According to HSE06, Mo4AlGeC2 (space group P-6m2) (remark: without LO-TO splitting) has a highest-frequency Γ mode without LO–TO splitting of 626 cm-1.